Benchmark for hexagonal Co2Ge

### Band gap
| source | value | notes |
|---|---|---|
| lab | 0 eV | hexagonal, metallic, no gap |
| HSE12 | 0.00 eV | calculated |
| DFT (PBEsol) | 0.00 eV | calculated |
| hybrid DFT (HSE06) | 0.00 eV | calculated |
| rev-vdW-DF2 | 0.00 eV | calculated |
| DFT (LDA) | 0.00 eV | calculated |
| DFT (r2SCAN) | 0.00 eV | calculated |
| DFT (PBE) | 0.00 eV | calculated |
| PBEsol+DMFT | 0.00 eV | calculated |
| BEEF-vdW | 0.00 eV | calculated |
| PBEsol+SOC | 0.00 eV | calculated |
| revPBE | 0.00 eV | calculated |
| AM05 | 0.00 eV | calculated |
| SCAN | 0.00 eV | calculated |
| vdW-DF-cx | 0.00 eV | calculated |